DFT results

| Crystal | Space group | Functional | Result |
|---|---|---|---|
| Tl2MnCrBr6 | I4/m | r2SCAN+U+rVV10 | volume 28.7 Å³ per atom |
| Ag2Au4In3 | C2/m | r2SCAN | nearest-neighbour Au–In distance 2.71 Å; nearest-neighbour Ag–In distance 2.84 Å |
| CaYSe2 | P4/mmm | r2SCAN | shear modulus μ 43.2 GPa; Young's modulus E 107 GPa; Poisson ratio (ν) 0.24; ρ 4.83 g/cm3; hydrostatic bulk modulus 68.2 GPa; universal elastic anisotropy index 1.0 |
| TiCuAuAl | F-43m | r2SCAN | bulk modulus K 153 GPa |
| Ba2Y2Bi2S | I4/mmm | r2SCAN+rVV10 | 400–700 nm absorption cross section per volume of a sphere in water in the small-particle limit 15 μm²/μm³; 700–1350 nm absorption cross section per volume of a sphere in water in the small-particle limit 9.4 μm²/μm³ |
| LuRuO4 | P21/c | r2SCAN | electric field gradient V_zz at Lu 15.3 ×10²¹ V/m²; electric field gradient asymmetry η at the lutetium nucleus 0.67; magnitude of e²qQ/h at the Lu site 1295 MHz; highest ν_NQR(Lu) 264 MHz; electric field gradient V_zz at Ru 2.68 ×10²¹ V/m²; electric field gradient asymmetry η at the ruthenium nucleus 0.53 |
| Ca2MnIr4P3 | P-4m2 | r2SCAN | ω_p 2.17 eV; v_F,rms 2.91 ×10⁵ m/s; ρλ 33.6 ×10⁻¹⁶ Ω m²; minimum plasma frequency 1.81 eV; Drude plasma energy (maximum over directions) 2.33 eV; resistivity–mean free path product along the best axis 29.6 ×10⁻¹⁶ Ω m² |
| Sc2TiIr3 | P4/mmm | r2SCAN | mean Bader charge on scandium atoms 1.62 e; mean Bader charge on titanium atoms 1.61 e; mean Bader charge on iridium atoms -1.62 e |